Calculated properties

- ordered Ga1.5Al0.5NP (space group R3m), (11-20)-oriented surface, 8.8 Å film: PBEsol electron affinity (EA) 4.62 eV
- Rh2TaZn (space group I4/mmm), (1 0 0)-oriented surface, 6.1 Å film: WC workfunction 4.32 eV
- C2HfN5Zr6 (space group Imm2): MS-PBEl mean density of states in a window of roughly ±0.4 eV centred on EF 0.271 states/eV per atom
- AsFLaRh (space group P4/nmm), (1 0 1)-oriented surface, 10.9 Å film: rVV10 (remark: doubtful: it includes the strain energy of another functional's geometry) surface energy σ 1.11 J/m2
- BiTeO4 (space group P1), Se substituting for Te (3-fold site), 1 in 8: HSE06 ΔE_sub 0.94 eV
- Ni2ScTi (space group P4/mmm), Pt substituting for Ni (Pt_Ni), 6.25% Pt: r²SCAN mean density of states in a window of roughly ±0.4 eV centred on EF 0.845 states/eV per atom
- AsIrTe (space group Pmn21): sX-LDA (remark: doubtful: the gap is so narrow that the bands may be crossed or inverted) calculated Eg (direct) 1.586 eV
- C2CuNZr4 (space group R-3m), neutral N antisite on the C site (N_C), 32-atom cell, from the pure elements: r²SCAN (remark: doubtful: the cells may differ in a second way, such as a distortion that only some of them made, so their differences needn't come from the stated change) defect formation enthalpy ΔHf -1.94 eV
- CaPtSi (space group Pnma), (0 1 0)-oriented surface, 6.5 Å film: rev-vdW-DF2 workfunction 3.52 eV
- Br2CoO3Sb2 (space group P-1): r²SCAN+rVV10 (remark: not the ground state) total magnetic moment per atom 0.38 μ_B/atom
- CaO3Pt (space group P6322): optB88-vdW (remark: doubtful) harmonic average of the effective mass of holes over crystal directions 2.340 m0
- Ir2MnV (space group P4/mmm): r²SCAN+rVV10 (remark: doubtful) mean density of states in a window of roughly ±0.4 eV centred on EF 0.812 states/eV per atom, spin polarisation near the Fermi level -37.04 %, largest atomic spin magnetic moment 3.206 μ_B